* Li2Mg2Rh2B (space group No. 139): r²SCAN magnetic moment 0.0 μ_B/atom
* Ca3IrO5 (space group No. 15): r²SCAN magnetic moment 0.0 μ_B/atom
* Cs4(CN)Br3 (space group No. 39): r²SCAN magnetic moment 0.0 μ_B/atom
* Hf2Co3Si (space group P63/mmc): r²SCAN magnetic moment 0.0 μ_B/atom
* Ti3Fe3N (space group No. 227): r²SCAN magnetic moment 0.6 μ_B/atom
* La3Mg4Sb5O21 (space group No. 5): r²SCAN magnetic moment 0.0 μ_B/atom
* ZnSiO2 (space group No. 147): r²SCAN magnetic moment 0.0 μ_B/atom
* PoTeSe (space group No. 19): rev-vdW-DF2 magnetic moment 0.0 μ_B/atom